Compound & System & Theory & Shortest O–Si bond length between adsorbate and surface [angstrom] \\
\hline
atomic O adsorbed on Ru/Si-terminated CsCl-type RuSi(110) precovered with 14.4 Si per nm² & 0.97 nm² cell & rev-vdW-DF2 & 1.68 \\